SrTh₂O₄(O₂) [P6₃/mmc, No. 194] / r²SCAN (remark: without LO-TO splitting) / highest-frequency Γ mode without LO–TO splitting: 877 cm^-1